pristine ruthenium (0001) substrate, C atom (bonded to 3 H and C; one of 8 alike) of intact adsorbed Ti(OiPr)4, coverage 0.63 per nm² | PBEsol ΔSCF on r2SCAN+rVV10 geometries (remark: not checked against measurements) | core-level C 1s binding-energy shift (relative to C bonded to 3 H and C in gaseous Ti(OiPr)4, after adding the adsorbate-free surface's work function): -0.15 eV